Task: estimate the r2SCAN result for intermetallic Mn<sub>2</sub>Rh<sub>9</sub>Ir (space group P4/mmm).
Answer: ⟨V<sub>Bader</sub>⟩(Mn) 9.9 Å³, ⟨V<sub>Bader</sub>⟩(Rh) 14.5 Å³ and ⟨V<sub>Bader</sub>⟩(Ir) 15.1 Å³

Q: What does r2SCAN give for Ca2Pt3ZnAl4 (space group P-4m2)?
A: The mean Bader charge on calcium atoms is 1.43 e, the mean Bader charge on platinum atoms is -3.00 e, the mean Bader charge on zinc atoms is -0.65 e and the mean Bader charge on aluminum atoms is 1.70 e.

Task: estimate the r2SCAN result for BaPd5Si2 (space group Immm).
Answer: 400–700 nm absorption cross section per volume of a sphere in water in the small-particle limit 20 μm²/μm³ and 700–1350 nm absorption cross section per volume of a sphere in water in the small-particle limit 6.2 μm²/μm³

Q: What does HSE06 give for sodium strontium manganese bromide (Na<sub>2</sub>SrMnBr<sub>8</sub>) (space group P2/m)?
A: The theoretical bandgap energy is 0.62 eV.

Q: What does r2SCAN give for intermetallic ZrTi<sub>5</sub>Ga<sub>3</sub> (space group P6<sub>3</sub>/mcm)?
A: The ⟨V<sub>Bader</sub>⟩(Zr) is 16.5 Å³, the ⟨V<sub>Bader</sub>⟩(Ti) is 13.1 Å³ and the ⟨V<sub>Bader</sub>⟩(Ga) is 23.0 Å³.

Q: What does r2SCAN give for intermetallic NiPt<sub>6</sub>Cu (space group C2/m)?
A: The Ni-site V<sub>zz</sub> is -7.20 ×10²¹ V/m², the EFG asymmetry (Ni) is 0.42, the Ni quadrupolar coupling constant C<sub>Q</sub> (absolute value) is 28.2 MHz, the highest Ni NQR frequency is 14.5 MHz, the Cu-site V<sub>zz</sub> is 0.71 ×10²¹ V/m² and the EFG asymmetry (Cu) is 0.49.

Q: What does HSE06 give for KMnBr5 (space group P-1)?
A: The theoretical minimum direct energy gap is 1.36 eV.

Task: estimate the r2SCAN result for intermetallic La<sub>2</sub>Mg<sub>4</sub>NiCu (space group Amm2).
Answer: bare intraband plasma frequency ħω_p 2.95 eV, minimum unscreened plasma energy over polarizations 2.31 eV, lowest plasmon energy ħω_pl 11.43 eV, Q<sub>LSP</sub> (−ε′/ε″) at 633 nm 0.37, solar absorptance of an opaque sample 37 % and visible light transmittance of a 10 nm film 22 %